- PbZr2O2 [I4/mmm], (103) surface: DFT (r2SCAN) work function 3.81 eV
- PtZn3 [I4/mmm], (110) surface: DFT (r2SCAN) work function 4.40 eV
- LaCu2Sb2 [Cmcm], (150) surface: r2SCAN+rVV10 work function 3.96 eV
- La2B3C2 [Cmmm], (111) surface: DFT (r2SCAN) work function 2.44 eV
- B2 LaAg, (211) surface: DFT (r2SCAN) work function 2.85 eV
- GdTaB4 [P6/mmm], (10-13) surface: DFT (r2SCAN) work function 3.17 eV
- Ba4UN4 [C2/m], (101) surface: DFT (r2SCAN) work function 2.48 eV
- MgAl2Si2 [P-3m1], (0001) surface: DFT (r2SCAN) work function 2.95 eV